Simulation summary

Ba<sub>2</sub>Pd<sub>4</sub>InAs<sub>3</sub> in #115 / DFT-r2SCAN / absorption cross section per unit volume of a small sphere in water from 400 to 700 nm: 27 μm²/μm³ / absorption cross section per unit volume of a small sphere in water from 700 to 1350 nm: 7.6 μm²/μm³
CaPt<sub>2</sub>Sn<sub>2</sub> in #129 / DFT-r2SCAN / absorption cross section per unit volume of a small sphere in water from 400 to 700 nm: 31 μm²/μm³ / absorption cross section per unit volume of a small sphere in water from 700 to 1350 nm: 5.0 μm²/μm³
LaY<sub>3</sub>Pt<sub>2</sub> in #26 / DFT-r2SCAN / absorption cross section per unit volume of a small sphere in water from 400 to 700 nm: 23 μm²/μm³ / absorption cross section per unit volume of a small sphere in water from 700 to 1350 nm: 6.7 μm²/μm³
SrRh4P2 in P42/mnm / DFT-r2SCAN / absorption cross section per unit volume of a small sphere in water from 400 to 700 nm: 16 μm²/μm³ / absorption cross section per unit volume of a small sphere in water from 700 to 1350 nm: 4.0 μm²/μm³